Within r2SCAN (VASP, on a learned potential's structure, mesh ang: 32), the Ru (11-21) grain boundary is found to have a grain boundary energy per unit area of 1.02 J/m².